Compound	Space group	Method	Result
Sc-Zr-Pd compound ScZrPd₃	C2/m, #12	r²SCAN	real part ε_1 of the complex permittivity for 633 nm light 2.2; ε_2 at 633 nm 14
Y₄Nb₂In₃C₃ (yttrium niobium indium carbide)	C2/c, #15	r²SCAN	main component V_zz of the EFG tensor at Nb 7.10 ×10²¹ V/m²; EFG asymmetry parameter η at the Nb site 0.38; size of the Nb NMR quadrupolar coupling C_Q 54.9 MHz; highest nuclear quadrupole resonance frequency of niobium 9.05 MHz
W-Mn-Fe-Ga compound WMnFeGa	F4̄3m, #216	r²SCAN	minimum Mn–Ga interatomic distance 2.58 angstrom; minimum W–Fe interatomic distance 2.58 angstrom; minimum W–Mn interatomic distance 2.58 angstrom
NdMnO₄ (neodymium manganese oxide)	I4₁/amd, #141	r2SCAN+U	energy separation to the next valence band of the same spin 0.05 eV